Relaxed structures from a DFT study of the gas-phase ligand exchange WH(O)2Cl + AlH3 → WH2(O)2 + AlH2Cl

They can include metastable forms and fragments. Learned potentials proposed many of the starting structures.

The products' complex (1 Al, 1 Cl, 4 H, 2 O and 1 W atoms, singlet), relaxed in ωB97X-D3(BJ):
9
pbc="F F F"
W -0.796 0.898 0.101
Cl 0.664 -0.193 1.657
H -2.408 0.774 -0.412
O -0.645 2.57 0.249
O 0.08 -0.002 -1.207
Al 1.326 -1.113 -0.506
H 2.792 -0.578 -0.708
H 0.866 -2.617 -0.44
H -1.878 0.261 1.265

An intermediate (1 Al, 1 Cl, 4 H, 2 O and 1 W atoms, singlet), relaxed in ωB97X-D3(BJ):
9
pbc="F F F"
W -0.476 -1.188 0.025
Cl -2.342 -1.492 1.329
H -0.122 -0.772 -1.578
O 0.167 0.492 0.484
O 0.591 -2.476 0.164
Al 1.029 1.964 0.292
H 0.989 2.956 1.512
H -1.607 -1.665 -1.15
H 1.771 2.181 -1.079

The reactants' complex (1 Al, 1 Cl, 4 H, 2 O and 1 W atoms, singlet), relaxed in ωB97X-D3(BJ):
9
pbc="F F F"
W 0.955 -0.583 0.496
Cl 0.855 0.31 2.559
H 0.191 -2.07 0.179
O 0.764 0.452 -0.92
O 2.5 -1.267 0.386
Al -1.088 0.856 -0.837
H -1.041 -0.208 0.517
H -1.845 0.169 -2.039
H -1.292 2.342 -0.341
